DFT results

Crystal  Space group  Method  Temperature derivative of thermal pressure in the a direction at room temperature [MPa/K]  Thermal pressure coefficient along the b axis at room temperature [MPa/K]  Compressive thermal stress along c per unit temperature rise in a fixed cell at room temperature [MPa/K]
AlCu2GaS4  I-4, no. 82  r²SCAN  2.3  2.3  2.1
Mg3V2O8 (magnesium orthovanadate)  Cmce, no. 64  r²SCAN  3.4  2.5  2.7
hexagonal tungsten silicide  P6222, no. 180  r²SCAN  5.2  5.2  4.5
CuZr2  I4/mmm, no. 139  r²SCAN  3.1  3.1  2.7
AlB2-type magnesium diboride  -  r²SCAN  3.6  3.6  4.0
RuB (ruthenium monoboride)  P-6m2, no. 187  r²SCAN  4.8  4.8  5.5
Ba5Bi3  P63/mcm, no. 193  r2SCAN+rVV10  1.3  1.3  1.5
wurtzite GaAs  P63mc  r²SCAN  1.4  1.4  1.4